First-principles data

monoclinic Pt3Si(11-1) on C15 MgCu2(111) was studied in r2SCAN+rVV10, where its interface separation energy equals 3.53 J/m², its shortest distance across the interface equals 2.44 Å and its contact potential difference equals 1.26 eV.
P6/mmm ThIr5(10-10) on F-43m AlAs(110) was studied in r2SCAN+rVV10 (remark: this method failed a lab check: work of separation), where its interface separation energy equals 2.46 J/m².